DFT results

1. KCuPu₂Cl₈ in P1̄: r2SCAN+rVV10 electron density of states mass 8.9 m_e, effective density of conduction states at 300 K 6.6e+20 per cm³, distance to the next conduction band of its spin 0.00 eV, distance to the conduction bottom of the other spin 1.64 eV, hole mass 26 m_e, hole density of states mass 9.7 m_e